Lu2Si2O7 in P43212, electrons
functional: r2SCAN with spin–orbit coupling
S (300 K, doping 1e+21 cm⁻³): -24 μV K⁻¹

inverse spinel Ga2MgO4 in Imma, p-type carriers
functional: HSE06 with spin–orbit coupling
S (300 K, doping 1e+18 cm⁻³): 670 μV K⁻¹
S (300 K, doping 1e+19 cm⁻³): 472 μV K⁻¹
S (300 K, doping 1e+20 cm⁻³): 280 μV K⁻¹
S (300 K, doping 1e+21 cm⁻³): 130 μV K⁻¹

Cu3In4N5Sr8 in Immm, p-type carriers
functional: r2SCAN with spin–orbit coupling
remark: The undoped crystal's own electrons and holes change the coefficient by 10 μV/K or more up to 10²⁰ per cm³ at 300 K, up to 10²¹ at 600 K and up to 10²¹ at 900 K, and the second set's often at heavier doping and lower temperature too. Those values, of which some even have their sign reversed, hang on the overlap, and on giving electrons and holes the same relaxation time. r2SCAN can close a real gap
S (300 K, doping 1e+18 cm⁻³): -10 μV K⁻¹
S (300 K, doping 1e+19 cm⁻³): -10 μV K⁻¹
S (300 K, doping 1e+20 cm⁻³): -7 μV K⁻¹

La3Si3Cl2 in C2/m, electrons
functional: r2SCAN with spin–orbit coupling
remark: The undoped crystal's own electrons and holes change the coefficient by 10 μV/K or more up to 10²¹ per cm³ at 300 K, up to 10²¹ at 600 K and up to 10²¹ at 900 K, and the second set's often at heavier doping and lower temperature too. Those values hang on the overlap, and on giving electrons and holes the same relaxation time. r2SCAN can close a real gap. HSE06 gives these bands no gap
S (300 K, doping 1e+18 cm⁻³): -5 μV K⁻¹
S (300 K, doping 1e+19 cm⁻³): -5 μV K⁻¹
S (300 K, doping 1e+20 cm⁻³): -5 μV K⁻¹

Ca3N6W2 in I4/mmm, n-type conduction
functional: HSE06 with spin–orbit coupling
S (300 K, doping 1e+20 cm⁻³): -2 μV K⁻¹
S (300 K, doping 1e+21 cm⁻³): -7 μV K⁻¹

SZn in P3m1, n-type conduction
functional: HSE06 with spin–orbit coupling
S (300 K, doping 1e+18 cm⁻³): -290 μV K⁻¹
S (300 K, doping 1e+19 cm⁻³): -118 μV K⁻¹
S (300 K, doping 1e+20 cm⁻³): -31 μV K⁻¹

Cd2CuGaSe4 in I-42m, p-type carriers
functional: HSE06 with spin–orbit coupling
S (300 K, doping 1e+18 cm⁻³): 527 μV K⁻¹
S (300 K, doping 1e+19 cm⁻³): 331 μV K⁻¹
S (300 K, doping 1e+20 cm⁻³): 153 μV K⁻¹
S (300 K, doping 1e+21 cm⁻³): 56 μV K⁻¹

hexagonal Cl3La, n-type conduction
functional: HSE06 with spin–orbit coupling
S (300 K, doping 1e+18 cm⁻³): -523 μV K⁻¹
S (300 K, doping 1e+19 cm⁻³): -327 μV K⁻¹
S (300 K, doping 1e+20 cm⁻³): -146 μV K⁻¹
S (300 K, doping 1e+21 cm⁻³): -42 μV K⁻¹